Calculated properties

1. Cs₂LiAsO₄ (Cmc2₁): DFT (r2SCAN) elastic constant (C44) 6.9 GPa, elastic constant (C55) 9.7 GPa, elastic constant (C66) 11.8 GPa
2. BaBiSe₃ (C2/m): r2SCAN+rVV10 electron density of states mass 1.2 m_e, effective density of conduction states at 300 K 3.1e+19 per cm³, distance to the next conduction band 0.41 eV, hole mass 0.40 m_e, hole density of states mass 1.6 m_e, effective density of valence states at 300 K 5e+19 per cm³
3. Ni(OH)F (R3m): r2SCAN+U+rVV10 shifted to the HSE06 gap refractive index at long wavelengths 1.61, electronic permittivity 2.58, refractive index at 589 nm 1.62, birefringence at long wavelengths 0.014, birefringence at 589 nm 0.018, Abbe number 60
4. Sc₂TaNbGe₂ (P4̄m2): DFT (r2SCAN) unscreened plasma energy of free electrons 3.44 eV, least unscreened plasma energy over polarisations 2.52 eV, lowest plasmon 17.53 eV, sunlight absorbed by an opaque piece 48 %, daylight through a 10 nm film 23 %, width of hyperbolic range 0.00 eV
5. BaMg7Zn5 (Imm2): DFT (r2SCAN) calculated band gap 0.0 eV
6. RbTmSnI6 (P312): r2SCAN+rVV10 shifted to the HSE06 gap refractive index at long wavelengths 2.10, electronic permittivity 4.39, refractive index at 589 nm 2.22, birefringence at long wavelengths 0.071, birefringence at 589 nm 0.105, Abbe number 11
7. Y₃BiS₂ (P3̄m1): DFT (r2SCAN) bulk modulus 82 GPa
8. ScPt3Ga2 (P63/mmc): DFT (r2SCAN) resistivity times mean free path along worst axis 28.2 ×10⁻¹⁶ Ω m²
9. Ca4ScSe5 (I4/mmm): r2SCAN+rVV10 daylight through a 10 nm film 91 %, width of hyperbolic range 0.43 eV, mean interband ε2 from 800 to 2500 nm 3.9
10. Pd₂Te (I4/mmm): DFT (r2SCAN) mean Bader charge (Pd) -0.11 e, mean Bader charge (Te) 0.22 e
11. strontium vanadate fluorapatite (Sr₅V₃O₁₂F): DFT (r2SCAN) bulk modulus 76 GPa
12. CsInHfF₆ (P312): DFT (r2SCAN) hole mass (in the ab plane) 5.8 m_e, hole mass (along c) 10 m_e
13. FrAsCl6 (C2/c): r2SCAN + spin-orbit coupling valence spin splitting 0.00 meV, valence spin splitting coefficient α 0.00 eV Å, conduction spin splitting 0.00 meV, conduction spin splitting coefficient α 0.00 eV Å
14. Zr₂TiO₆ (P4₂/mnm): r2SCAN shifted to the HSE06 gap refractive index at long wavelengths 2.18, electronic permittivity 4.73, refractive index at 589 nm 2.24, birefringence at long wavelengths 0.118, birefringence at 589 nm 0.123, Abbe number 26
15. Hf₂ZrCoCu₂Al₃ (Amm2): DFT (r2SCAN) quadrupole coupling size (Zr) 22.5 MHz, highest NQR line (Zr) 6.52 MHz, field gradient Vzz (Co) -2.70 ×10²¹ V/m², field gradient's asymmetry (Co) 0.09, quadrupole coupling size (Co) 27.4 MHz, highest NQR line (Co) 5.87 MHz
16. Ca₃Cr₂Ti₃O₁₂ (Ia3̄d): r2SCAN+U shifted to the HSE06 gap refractive index at long wavelengths 1.99, electronic permittivity 3.95, refractive index at 589 nm 2.03, Abbe number 34, onset of direct absorption at 1 per μm 4.76 eV, calculated onset above band gap 0.23 eV